Compound	Symmetry	Method	Magnetic moment per atom [μ_B/atom]
Ti3Fe20B6	Fm-3m	r²SCAN	1.50
Tl₃Rh₃NpS₈	R-3m, no. 166	r²SCAN	0.20
BaFeNiAs₂	I-4m2, no. 119	r²SCAN	0.00
KCu₂Cl₄	Fddd, no. 70	r²SCAN+U+rVV10	0.14